| Crystal | Space group | Case | Method | Remark | Axial ¹⁹³Ir hyperfine coupling b (A∥ = a + 2b) [MHz] |
|---|---|---|---|---|---|
| monoclinic hafnium dioxide | P2_1/c, no. 14 | iridium at an interstitial site, charge +2, spin 1/2, about Ci symmetry, nucleus: Ir with 4 O at 2.01 to 2.03 Å and 2 Hf at 2.58 Å, part of the defect and with the most spin | DD-PBE0 on HSE06 geometries | transition-metal guests' couplings missed their lab check; the orbital term is left out, and may be large; the isotropic part lacks core polarization | 13.8 |